First-principles data

ordered Si2.5Ge0.5N4 (space group Pm) by GFN1-xTB (tight binding) => volume per atom 11.6 Å^3/atom
SnGe2Si3N8 (space group Pm), +2.4% isotropic strain within the (001) plane by DFT-PBE => CBM effective mass 0.35 mₑ